First-principles data

ordered Sn0.4375Ge0.4375Si0.125 [P3m1, no. 156], (10-10) biaxial strain, ε = -1%
functional: r²SCAN
unit-cell parameter c: 27.73 Å
ρ: 5.327 g cm⁻³
mean distance to the closest neighbouring atom: 2.536 Å
shortest Si–neighbor distance in the first coordination shell: 2.380 Å
distance from silicon to the furthest atom in its first coordination sphere: 2.606 Å
ε⊥ (normal to the (10-10) plane): 0.568 %

zinc tetracyanoborate [P-3m1, no. 164]
functional: DD-r²SCANH
computed Eg (direct): 9.674 eV